Simulation summary

| Crystal | Space group | Case | Theory | Remark | Result |
|---|---|---|---|---|---|
| tetragonal Cu3MnSr2As4 | P-4m2, tetragonal | gold-for-copper substitution (Au_{Cu}) (5-fold site), x_Au = 16.7% | r2SCAN | not the ground state | lattice constant a 4.371 Å; lattice constant c 10.37 Å; mean distance from the doped site to its 5 nearest neighbours 2.669 Å; change in volume per atom 2.529 % |
| Ta3Nb2N5 | P-6m2 | neutral N interstitial, 40-atom cell | PBEsol | - | density of states within about 0.4 eV of the Fermi level 0.135 states/eV per atom |